Calculated properties

Cd2Cl3Hg2I5 (Pmm2, orthorhombic), +3% biaxial strain in the (001) plane
functional: PET-OMAD-S+D3(BJ) (machine-learned potential)
remark: doubtful: it relaxed to a cell whose proportions differ from the given one's by over 8%
energy relative to the unstrained cell: 1.923 meV/atom
mean in-plane stress, positive in tension: 0.351 GPa